First-principles data

Zr2WZn (space group P4/mmm); r²SCAN; ε′(633 nm): 4.4; imaginary dielectric function ε2(633 nm): 16